First-principles data

Crystal & Symmetry & Method & Spin magnetic moment of V [μ_B] \\
\hline
lacunar spinel V$_4$AlS$_8$ & #216 & AM05 & 0.09 \\